Relaxed structures from a DFT study of interstitial O near the interface of amorphous Al2O3 on amorphous InGaZnO4

They can include metastable forms and reference structures, such as a clean host or a free molecule. Learned potentials proposed many of the starting structures, and made any amorphous part.

A periodic cell (Al52Ga20In20O159Zn20), relaxed in r2SCAN:
271
Lattice="11 0 0 0 11 0 0 0 25.6374" pbc="T T T"
O 7.648 9.48 0.195
O 9.905 4.651 0.28
O 0.37 10.017 0.253
In 2.705 3.997 0.414
Ga 8.138 3.774 0.478
Zn 7.026 0.28 0.65
Zn 3.623 0.643 0.632
O 5.764 7.263 0.68
In 3.667 7.531 1.044
O 1.509 7.823 1.149
In 9.474 9.146 1.066
O 6.016 3.265 1.159
In 0.152 6.201 1.192
O 3.982 5.407 1.319
Ga 5.879 5.441 1.269
Zn 10.808 3.102 1.37
O 7.801 5.406 1.404
O 3.407 9.919 1.527
O 3.158 2.282 1.621
O 0.336 1.183 1.657
O 8.972 2.678 1.773
Zn 1.548 9.732 1.843
O 0.93 4.484 2.22
O 5.904 0.346 2.366
O 9.677 7.504 2.501
O 8.813 10.64 2.466
Ga 5.838 2.185 2.579
Ga 10.367 0.443 3.021
O 4.257 7.814 3.087
O 6.188 5.7 3.188
Zn 8.354 5.984 3.166
Ga 2.831 2.089 3.399
O 0.382 9.812 3.438
In 4.293 9.97 3.433
Zn 8.832 2.953 3.639
O 1.03 6.753 3.671
O 7.124 2.162 3.926
O 4.59 2.711 3.896
Ga 10.738 8.044 3.944
Ga 1.304 4.899 3.996
O 2.861 0.394 4.064
Zn 4.878 4.701 4.12
In 7.383 10.967 4.139
Zn 2.829 7.201 4.23
O 9.314 4.648 4.327
O 1.676 3.042 4.422
In 5.943 7.426 4.425
O 10.112 1.509 4.505
O 5.985 9.478 4.511
O 3.131 5.28 4.64
O 7.897 6.965 5.049
Zn 1.583 10.251 5.005
O 2.917 8.882 5.149
Ga 5.701 2.416 5.525
O 8.758 10.089 5.488
Zn 0.105 2.964 5.673
O 6.109 4.239 5.658
O 10.643 8.145 5.748
O 0.789 4.916 5.91
O 6.579 0.896 5.98
In 8.233 5.043 6.032
O 5.012 6.859 6.219
In 2.742 4.047 6.402
In 9.748 0.57 6.502
O 4.103 2.325 6.596
In 8.676 8.288 6.635
Zn 0.254 6.553 6.729
O 0.809 10.767 6.722
O 9.68 2.648 7.037
In 3.787 8.315 6.967
Zn 2.699 0.934 7.125
O 1.451 2.527 7.196
O 4.101 10.408 7.344
Zn 5.6 5.385 7.417
O 9.386 6.334 7.425
O 1.698 7.687 7.623
In 6.313 10.819 7.689
O 7.018 8.821 7.823
O 7.41 4.454 7.858
Ga 0.781 9.31 7.884
O 3.941 4.505 8.061
O 8.406 0.415 8.159
In 8.053 2.553 8.527
Ga 4.37 2.708 8.559
O 10.076 9.039 8.586
O 6.04 1.883 8.652
In 0.214 3.049 8.815
O 3.284 1.175 9.141
Zn 8.543 5.514 9.068
O 4.144 8.332 9.081
O 5.873 6.113 9.283
Ga 3.833 10.226 9.254
O 1.902 9.764 9.351
O 10.903 1.109 9.529
Zn 2.211 7.61 9.598
O 9.42 3.806 9.663
In 6.265 8.145 9.662
O 5.659 10.397 9.834
O 1.679 3.873 10.018
In 9.31 10.933 10.011
Zn 1.593 0.515 10.122
Ga 9.958 7.895 10.104
O 8.286 7.071 10.229
Ga 4.644 5.266 10.339
O 4.521 3.4 10.39
O 0.45 6.905 10.358
Zn 6.067 1.287 10.561
O 8.024 1.517 10.593
O 3.16 6.395 10.77
Ga 2.866 2.972 11.197
O 9.752 9.359 11.276
In 1.198 5.315 11.586
O 2.167 1.366 11.706
In 9.179 2.83 11.734
O 3.38 9.354 11.811
O 5.889 8.462 11.949
O 5.412 5.907 12.01
Zn 7.506 6.268 11.964
Ga 4.21 7.497 11.963
O 5.192 1.213 12.245
O 10.945 3.671 12.25
O 8.109 4.526 12.38
Zn 5.009 10.312 12.371
O 2.838 4.215 12.528
O 10.115 1.047 12.74
Ga 0.934 1.23 13.049
Ga 9.802 8.916 13.071
O 8.303 7.734 13.193
Ga 2.294 9.114 13.316
Zn 4.352 4.873 13.427
O 0.554 8.26 13.383
O 3.259 7.346 13.499
O 0.611 5.595 13.624
Ga 5.93 2.019 13.682
O 7.787 2.168 13.74
Ga 6.697 8.424 13.756
O 1.52 10.725 13.925
O 5.877 3.825 14.01
Al 0.075 3.981 14.045
Al 7.757 4.045 14.043
O 6.261 10.179 14.048
O 1.016 2.507 14.316
Al 0.671 6.971 14.62
O 9.496 9.923 14.555
In 9.313 1.057 14.771
O 9.448 3.791 14.816
O 7.477 5.565 15.015
O 3.126 9.221 15.095
O 5.752 7.59 15.206
O 4.141 5.68 15.329
Al 3.66 7.495 15.314
O 5.335 1.434 15.371
O 10.22 7.221 15.567
O 1.988 6.764 15.728
Al 1.953 10.411 15.67
Al 6.201 10.912 15.659
O 3.086 3.387 15.826
Al 5.843 5.665 15.815
Al 8.663 6.469 16.022
Al 9.839 8.958 16.006
Al 1.416 2.505 16.071
O 0.678 4.254 16.071
Al 2.463 5.037 16.07
O 7.849 0.282 16.206
O 2.247 0.981 16.308
O 8.208 8.228 16.331
O 10.549 1.864 16.435
Al 4.606 2.74 16.41
O 0.456 9.648 16.385
Al 9.842 3.561 16.648
O 5.764 4.078 16.772
O 5.543 9.729 16.775
Al 6.534 8.2 16.909
O 8.101 2.779 17.2
O 8.956 5.13 17.167
O 6.683 6.366 17.346
O 3.979 7.643 17.267
Al 7.318 4.293 17.6
O 2.723 10.129 17.673
Al 7.922 1.128 17.762
O 2.541 5.202 17.84
Al 4.197 9.292 17.824
O 4.29 1.891 17.908
Al 2.63 1.025 18.143
O 1.548 2.571 18.061
Al 0.981 9.564 18.103
Al 2.759 6.864 18.324
O 10.325 3.5 18.502
O 6.506 0.501 18.623
Al 1.188 4.295 18.64
O 1.392 7.923 18.562
O 10.22 9.079 18.626
Al 10.907 1.792 18.677
O 6.799 8.48 18.678
O 0.888 0.208 18.838
O 9.347 0.811 18.755
O 0.14 5.729 18.898
Al 7.239 6.773 19.121
Al 9.489 5.023 19.241
O 7.528 4.676 19.314
Al 10.723 7.419 19.3
Al 5.107 1.452 19.439
O 8.971 6.802 19.355
O 4.582 9.295 19.593
Al 9.505 10.31 19.678
Al 6.416 9.921 19.767
O 3.342 0.819 19.876
O 3.499 6.73 19.924
O 1.918 4.255 20.327
O 5.962 6.335 20.265
O 5.959 2.744 20.395
O 0.479 1.939 20.478
O 8.015 10.164 20.508
Al 1.019 0.211 20.729
Al 6.148 4.57 20.712
Al 4.894 7.728 20.704
O 5.557 0.268 20.838
O 2.069 9.729 20.831
O 9.829 4.697 20.998
Al 3.006 5.467 21.04
O 0.147 7.43 21.03
Al 3.781 10.387 20.961
O 10.475 10.393 21.1
O 6.279 8.697 21.397
Al 1.351 3.032 21.507
O 4.424 4.557 21.604
Al 6.566 1.53 21.75
Al 1.71 8.184 21.785
Al 0.173 5.743 21.898
O 8.238 2.11 22.035
O 3.704 8.316 21.971
Al 8.771 3.861 22.133
O 1.951 6.357 22.134
Al 7.63 9.557 22.129
O 7.236 4.791 22.158
O 2.781 2.417 22.413
O 1.065 0.45 22.537
O 0.696 4.11 22.688
O 3.906 10.904 22.783
Al 4.209 3.33 22.868
Al 10.649 10.243 22.878
O 6.985 0.021 22.973
O 9.113 9.035 22.991
O 5.654 2.327 23.061
Al 2.533 0.878 23.284
O 10.168 5.992 23.339
O 0.812 8.868 23.291
O 5.155 6.461 23.526
Al 6.679 5.679 23.625
Al 4.236 7.908 23.596
O 9.398 3.415 23.73
Al 8.779 1.727 23.768
Al 9.402 7.461 23.833
Al 5.394 10.816 23.766
O 10.042 0.51 24.149
O 7.693 7.079 24.2
O 5.45 9.101 24.232
Al 10.918 4.301 24.318
O 4.14 3.441 24.628
O 2.914 8.076 24.734
O 6.761 4.398 24.832
Al 5.844 2.709 24.938
O 2.185 0.706 24.962
Al 1.139 8.464 25.028
O 7.634 1.925 25.145
O 5.289 0.837 25.228
O 0.538 2.712 25.224
O 1.274 5.267 25.196
Al 6.659 8.193 25.168
O 10.347 7.735 25.328
Al 0.456 0.865 25.436

A periodic cell (Al52Ga20In20O159Zn20, charge -1, net moment 1 μB), relaxed in r2SCAN:
271
Lattice="11 0 0 0 11 0 0 0 25.6374" pbc="T T T"
O 5.313 6.945 0.078
Ga 8.25 3.739 0.232
O 0.238 9.905 0.223
In 2.483 3.868 0.476
Zn 6.943 0.328 0.691
Zn 3.531 0.522 0.669
Ga 5.504 5.21 0.925
O 8.944 5.337 0.904
In 9.315 9.059 1.037
O 5.789 3.227 1.121
In 3.465 7.445 1.089
O 1.345 7.716 1.132
In 10.939 6.113 1.176
O 3.699 5.297 1.405
O 7.327 8.079 1.381
O 8.999 2.722 1.611
O 3.299 9.8 1.581
O 0.334 0.96 1.72
O 3.048 2.172 1.651
Zn 10.909 2.875 1.655
Zn 1.416 9.652 1.817
O 0.854 4.447 2.209
Zn 8.056 6.405 2.244
O 5.798 0.296 2.321
O 8.736 10.597 2.43
Ga 5.745 2.129 2.539
O 9.734 7.492 2.508
O 6.307 5.625 2.658
O 4.33 7.709 3.032
Ga 10.319 0.27 3.078
Ga 2.804 2.045 3.457
Zn 8.812 2.961 3.508
O 0.376 9.712 3.488
In 4.244 9.897 3.457
O 1.109 6.719 3.7
O 7.125 2.119 3.77
O 4.57 2.706 3.865
Zn 4.975 4.735 3.868
Ga 1.331 4.879 3.99
Ga 10.763 7.94 3.972
In 7.364 10.949 4.125
O 2.881 0.37 4.154
Zn 2.929 7.105 4.284
In 6.035 7.393 4.285
O 1.613 3.026 4.404
O 10.054 1.412 4.47
O 3.226 5.184 4.543
O 5.967 9.458 4.509
O 9.632 4.272 4.577
O 7.914 6.945 4.973
Zn 1.582 10.183 5.024
O 2.963 8.838 5.098
O 6.189 4.296 5.408
Ga 5.739 2.478 5.457
O 8.732 10.057 5.473
Zn 10.976 3.113 5.627
O 10.65 8.13 5.762
O 6.646 0.973 5.945
In 8.267 5.052 5.881
O 0.94 4.99 5.958
O 5.05 6.859 6.103
In 2.802 4.047 6.382
In 9.783 0.539 6.453
O 4.188 2.354 6.575
In 8.657 8.252 6.585
O 0.832 10.746 6.728
Zn 0.289 6.573 6.771
In 3.877 8.333 6.923
Zn 2.738 0.972 7.089
O 9.784 2.556 7.116
O 1.513 2.535 7.171
Zn 5.657 5.422 7.342
O 4.142 10.437 7.292
O 9.384 6.335 7.378
O 1.755 7.729 7.621
In 6.365 10.844 7.641
O 7.42 4.428 7.715
O 7.022 8.822 7.789
Ga 0.828 9.331 7.927
O 4.031 4.527 8.02
O 8.441 0.39 8.129
In 8.095 2.554 8.477
Ga 4.434 2.733 8.546
O 10.132 9.056 8.642
O 6.093 1.884 8.653
In 0.261 3.025 8.798
Zn 8.503 5.514 8.988
O 4.2 8.354 9.03
O 3.338 1.196 9.132
O 5.956 6.125 9.248
Ga 3.886 10.259 9.2
O 1.971 9.797 9.37
O 10.961 1.129 9.637
O 9.419 3.815 9.623
Zn 2.284 7.633 9.582
In 6.307 8.165 9.658
O 5.701 10.404 9.798
O 1.728 3.891 9.989
In 9.368 10.899 9.961
Ga 10 7.89 10.143
Zn 1.667 0.529 10.183
O 8.334 7.059 10.221
Ga 4.725 5.293 10.326
O 4.57 3.429 10.373
O 0.52 6.935 10.374
Zn 6.128 1.263 10.559
O 8.081 1.472 10.583
O 3.237 6.426 10.75
Ga 2.913 3.005 11.181
O 9.782 9.361 11.31
In 1.265 5.342 11.573
In 9.209 2.823 11.681
O 2.224 1.411 11.76
O 5.914 8.493 11.944
O 3.395 9.359 11.859
O 5.472 5.929 12.002
Zn 7.554 6.254 11.961
Ga 4.25 7.513 11.983
O 5.249 1.224 12.247
O 10.981 3.685 12.152
O 8.165 4.512 12.397
Zn 5.015 10.331 12.402
O 2.881 4.254 12.507
O 10.171 1.127 12.83
Ga 0.998 1.282 13.124
Ga 9.822 8.909 13.104
O 8.318 7.73 13.2
Zn 4.369 4.918 13.447
O 0.577 8.25 13.426
Ga 2.308 9.113 13.357
O 3.304 7.323 13.519
O 0.62 5.579 13.644
Ga 5.943 2.043 13.706
O 7.8 2.181 13.805
Ga 6.712 8.422 13.765
Al 0.029 3.97 13.9
O 5.894 3.851 14.003
O 1.551 10.748 13.968
Al 7.787 4.049 14.059
O 6.269 10.18 14.055
O 1.058 2.624 14.36
O 9.514 9.907 14.591
Al 0.678 6.947 14.658
In 9.318 1.042 14.811
O 9.509 3.836 14.834
O 7.494 5.562 15.035
O 3.137 9.21 15.115
O 5.765 7.594 15.216
Al 3.681 7.491 15.35
O 5.329 1.439 15.387
O 4.166 5.685 15.381
O 10.226 7.201 15.604
O 2.008 6.75 15.744
Al 1.985 10.412 15.724
Al 6.197 10.912 15.665
Al 5.866 5.656 15.845
O 3.099 3.409 15.902
Al 1.429 2.53 16.133
Al 8.662 6.46 16.067
Al 9.855 8.942 16.055
O 7.841 0.257 16.224
Al 2.516 5.064 16.18
O 2.265 1.001 16.329
O 10.567 1.861 16.431
O 0.732 4.264 16.41
O 8.213 8.22 16.359
O 0.483 9.623 16.405
Al 4.606 2.721 16.465
Al 9.869 3.557 16.679
O 5.775 4.06 16.791
O 5.542 9.735 16.777
Al 6.53 8.21 16.933
O 8.102 2.74 17.19
O 8.931 5.098 17.19
O 4.007 7.657 17.332
O 6.674 6.376 17.365
Al 7.32 4.239 17.626
O 2.728 10.127 17.664
Al 7.902 1.101 17.783
O 2.626 5.243 17.95
Al 4.223 9.319 17.875
O 4.292 1.879 17.969
O 1.547 2.53 18.131
Al 1.005 9.527 18.127
Al 2.627 1.015 18.195
O 10.28 3.452 18.531
Al 1.138 4.312 18.515
Al 2.858 6.891 18.478
O 1.428 7.898 18.617
O 10.216 9.039 18.598
O 6.492 0.504 18.66
O 9.337 0.755 18.746
Al 10.891 1.762 18.699
O 6.783 8.495 18.703
O 0.881 0.172 18.844
O 0.087 5.717 18.848
Al 7.209 6.793 19.135
Al 9.453 4.997 19.237
O 7.507 4.634 19.329
Al 10.709 7.385 19.293
O 8.938 6.789 19.355
Al 5.102 1.424 19.51
O 4.575 9.424 19.603
Al 9.467 10.249 19.665
Al 6.355 9.905 19.822
O 3.326 0.813 19.949
O 3.526 6.744 20.12
O 1.81 4.25 20.33
O 6.012 6.306 20.336
O 5.974 2.756 20.443
O 0.411 1.868 20.492
O 7.984 10.134 20.525
Al 0.972 0.159 20.731
Al 6.191 4.55 20.747
O 2.002 9.687 20.808
O 5.614 0.318 20.93
O 9.781 4.676 20.969
O 0.117 7.411 21.021
Al 3.727 10.299 20.992
Al 2.919 5.41 21.079
O 10.423 10.351 21.095
Al 4.965 7.476 21.214
Al 1.269 2.995 21.457
O 6.233 8.738 21.506
O 4.355 4.493 21.609
Al 6.587 1.632 21.796
Al 0.067 5.746 21.848
Al 1.667 8.142 21.791
O 3.607 8.439 22.078
O 8.24 2.322 22.217
O 1.855 6.267 22.206
Al 7.608 9.606 22.165
O 7.175 4.833 22.287
Al 8.844 4.169 22.39
O 1.009 0.39 22.547
O 2.649 2.419 22.487
O 0.466 3.978 22.657
O 3.885 10.939 22.793
Al 4.109 3.304 22.876
Al 10.601 10.201 22.872
O 5.101 6.657 22.967
O 9.069 9.04 22.997
O 7.039 0.11 23.059
O 5.584 2.357 23.111
O 9.774 5.909 23.117
Al 2.464 0.824 23.307
O 0.746 8.82 23.276
Al 6.515 5.824 23.622
Al 4.162 7.984 23.715
Al 8.639 1.647 23.823
Al 9.24 7.427 23.784
Al 5.368 10.837 23.773
O 9.983 0.526 24.166
O 9.287 3.504 24.167
O 7.529 7.172 24.209
Al 0.053 3.942 24.33
O 5.37 9.153 24.365
O 4.019 3.519 24.644
O 2.778 7.992 24.76
O 2.119 0.556 24.976
Al 5.681 2.664 24.968
O 6.573 4.587 24.969
Al 0.995 8.374 25.007
O 5.172 0.849 25.236
O 7.477 1.985 25.157
O 0.964 5.144 25.219
O 10.233 7.65 25.238
O 0.55 2.587 25.358
Al 6.578 8.203 25.376
Al 0.401 0.736 25.488
O 7.659 9.734 25.518

A periodic cell (Al52Ga20In20O159Zn20, charge +1, net moment 1 μB), relaxed in r2SCAN:
271
Lattice="11 0 0 0 11 0 0 0 25.6374" pbc="T T T"
O 7.616 9.418 0.203
O 0.357 9.99 0.203
In 2.608 3.987 0.42
O 5.803 7.12 0.608
Zn 6.839 0.109 0.709
Zn 3.539 0.636 0.665
O 8.235 5.493 0.655
In 3.707 7.554 1.029
O 5.893 3.242 1.138
Ga 5.78 5.28 1.146
In 9.478 9.178 1.066
O 1.551 7.874 1.157
O 3.897 5.404 1.266
In 0.244 6.302 1.389
Zn 0.002 3.013 1.47
O 9.077 3.065 1.499
O 3.43 9.89 1.537
O 0.326 1.086 1.637
O 3.072 2.289 1.633
O 9.137 5.514 1.63
Zn 1.548 9.805 1.81
O 0.932 4.487 2.272
O 5.833 0.328 2.372
O 8.821 10.691 2.427
Ga 5.885 2.168 2.58
O 9.681 7.701 2.64
O 6.406 5.597 2.966
Ga 10.399 0.404 3.053
O 4.332 7.757 3.056
Ga 2.887 2.113 3.436
Zn 8.877 3.018 3.432
Zn 8.465 6.08 3.421
O 0.468 9.857 3.483
In 4.321 9.934 3.451
O 1.045 6.774 3.635
O 7.281 2.094 3.759
O 4.658 2.72 3.888
Ga 1.377 4.911 4.024
Ga 10.819 8.138 4.028
O 2.942 0.411 4.064
Zn 5.024 4.728 4.068
In 7.421 10.952 4.124
Zn 2.886 7.18 4.211
O 10.143 1.562 4.447
O 9.41 4.577 4.385
In 5.993 7.363 4.366
O 6.064 9.417 4.444
O 1.724 3.053 4.464
O 3.226 5.265 4.582
Zn 1.679 10.318 5.04
O 7.883 6.878 5.139
O 2.957 8.877 5.101
O 8.806 10.09 5.471
Ga 5.643 2.426 5.57
O 6.191 4.199 5.611
Zn 0.07 3.06 5.653
O 10.679 8.166 5.822
O 6.54 0.896 5.896
O 0.863 4.985 5.902
In 8.324 4.869 6.119
O 5.027 6.856 6.169
In 9.752 0.644 6.441
In 2.761 4.07 6.408
O 4.064 2.327 6.606
In 8.691 8.275 6.659
O 0.825 10.809 6.718
Zn 0.281 6.564 6.802
O 9.566 2.75 6.933
In 3.821 8.327 6.945
Zn 2.632 0.981 7.176
O 1.388 2.592 7.206
O 4.098 10.433 7.31
Zn 5.631 5.439 7.423
O 9.416 6.302 7.444
O 1.732 7.72 7.621
In 6.318 10.841 7.648
O 7.034 8.845 7.816
O 7.371 4.468 7.921
Ga 0.786 9.331 7.87
O 3.982 4.521 8.035
O 8.425 0.449 8.1
In 8.052 2.563 8.54
O 6.041 1.878 8.619
Ga 4.384 2.737 8.573
O 10.088 9.054 8.602
In 0.244 3.091 8.886
O 3.28 1.206 9.144
Zn 8.533 5.531 9.1
O 4.154 8.362 9.054
Ga 3.838 10.255 9.216
O 5.883 6.165 9.298
O 1.909 9.799 9.339
O 10.919 1.127 9.521
Zn 2.246 7.647 9.601
O 9.421 3.801 9.655
In 6.271 8.188 9.676
O 5.665 10.414 9.796
In 9.332 10.913 9.943
O 1.749 3.911 10.017
Ga 9.986 7.907 10.135
Zn 1.595 0.518 10.169
O 8.31 7.094 10.245
O 4.562 3.426 10.39
Ga 4.689 5.296 10.373
O 0.489 6.928 10.366
Zn 6.08 1.266 10.55
O 8.038 1.484 10.572
O 3.193 6.426 10.775
Ga 2.908 2.988 11.209
O 9.78 9.388 11.285
In 1.265 5.353 11.595
O 2.17 1.401 11.732
In 9.158 2.812 11.73
O 3.367 9.37 11.831
O 5.884 8.502 11.947
O 5.439 5.939 12.037
Zn 7.522 6.274 11.979
Ga 4.222 7.521 11.985
O 10.943 3.698 12.148
O 5.203 1.231 12.238
O 8.125 4.525 12.388
Zn 4.981 10.337 12.404
O 2.868 4.233 12.53
O 10.135 1.109 12.792
Ga 0.957 1.278 13.099
Ga 9.802 8.926 13.081
O 8.301 7.749 13.192
Ga 2.277 9.117 13.328
Zn 4.363 4.899 13.449
O 0.549 8.247 13.399
O 3.253 7.345 13.508
Ga 5.933 2.035 13.686
O 0.638 5.566 13.663
O 7.794 2.182 13.761
Ga 6.694 8.437 13.758
Al 0.002 3.972 13.899
O 1.505 10.742 13.936
O 5.882 3.836 14.016
O 6.247 10.191 14.05
Al 7.758 4.06 14.053
O 1.004 2.602 14.348
Al 0.668 6.96 14.643
O 9.491 9.919 14.57
In 9.302 1.048 14.797
O 9.476 3.839 14.827
O 7.471 5.575 15.024
O 3.113 9.227 15.1
O 5.747 7.607 15.208
O 4.143 5.69 15.347
Al 3.659 7.504 15.322
O 5.323 1.443 15.369
O 10.215 7.211 15.583
Al 1.94 10.415 15.676
Al 6.183 10.919 15.658
O 3.07 3.392 15.847
Al 5.842 5.673 15.831
O 1.987 6.761 15.75
Al 8.659 6.462 16.041
Al 9.833 8.949 16.025
Al 1.395 2.517 16.112
Al 2.485 5.046 16.11
O 7.828 0.268 16.218
O 2.231 0.986 16.309
O 8.202 8.222 16.347
O 10.532 1.86 16.432
Al 4.595 2.743 16.415
O 0.697 4.25 16.389
O 0.454 9.639 16.388
Al 9.849 3.564 16.678
O 5.754 4.079 16.78
O 5.537 9.744 16.788
Al 6.525 8.211 16.916
O 8.081 2.759 17.199
O 8.927 5.115 17.182
O 3.984 7.664 17.277
O 6.66 6.382 17.359
Al 7.308 4.27 17.606
O 2.714 10.13 17.686
Al 7.909 1.113 17.768
Al 4.197 9.308 17.837
O 4.28 1.881 17.911
O 2.602 5.211 17.874
O 1.53 2.516 18.112
Al 0.971 9.541 18.104
Al 2.618 1.009 18.151
Al 2.771 6.875 18.329
O 10.266 3.457 18.549
Al 1.141 4.301 18.495
O 1.382 7.903 18.566
O 10.197 9.043 18.598
O 6.496 0.493 18.656
Al 10.886 1.768 18.71
O 6.788 8.491 18.697
O 9.324 0.776 18.766
O 0.859 0.166 18.863
O 0.099 5.702 18.902
Al 7.228 6.777 19.115
O 7.49 4.665 19.32
Al 9.461 4.992 19.284
Al 10.703 7.389 19.294
Al 5.088 1.432 19.435
O 8.946 6.781 19.382
O 4.587 9.312 19.617
Al 9.494 10.265 19.665
Al 6.412 9.931 19.787
O 3.37 0.784 19.883
O 3.505 6.744 19.933
O 1.884 4.239 20.268
O 5.972 6.352 20.297
O 5.945 2.763 20.372
O 0.431 1.879 20.506
O 8.013 10.13 20.531
Al 0.97 0.162 20.746
Al 6.141 4.589 20.693
Al 4.883 7.725 20.715
O 2.037 9.701 20.831
O 5.604 0.292 20.908
Al 2.979 5.438 20.984
O 0.127 7.416 21.018
Al 3.741 10.345 20.975
O 9.757 4.677 21.059
O 10.439 10.334 21.109
Al 1.345 3.012 21.423
O 6.246 8.704 21.452
O 4.401 4.53 21.577
Al 6.522 1.651 21.69
Al 0.16 5.738 21.85
Al 1.683 8.127 21.759
O 3.678 8.332 21.962
O 1.95 6.3 22.12
Al 7.655 9.473 22.124
O 8.209 2.136 22.181
O 7.185 4.738 22.191
Al 8.762 3.885 22.285
O 2.74 2.375 22.371
O 1.031 0.377 22.566
O 0.645 4.038 22.628
Al 4.144 3.31 22.833
O 3.883 10.883 22.783
Al 10.652 10.157 22.875
O 9.115 8.975 23.009
O 5.589 2.282 23.069
O 7.102 10.972 23.099
Al 2.497 0.853 23.284
O 10.242 5.992 23.346
O 0.798 8.79 23.293
O 5.1 6.457 23.488
Al 6.606 5.676 23.592
Al 4.2 7.91 23.577
Al 8.415 1.167 23.702
Al 5.37 10.794 23.744
Al 9.424 7.412 23.858
O 9.266 3.707 24.031
O 9.951 0.413 24.129
O 7.676 7.04 24.128
Al 0.017 4.242 24.238
O 5.436 9.083 24.236
O 4.021 3.409 24.601
O 2.904 8.045 24.734
O 6.591 4.397 24.854
O 2.15 0.696 24.96
Al 5.678 2.647 24.96
Al 1.127 8.437 25.031
O 7.517 1.824 25.103
Al 6.654 8.132 25.128
O 5.212 0.793 25.224
O 0.453 2.707 25.2
O 1.024 5.23 25.345
Al 0.408 0.857 25.398
O 10.317 7.689 25.392
Ga 8.214 3.545 25.587
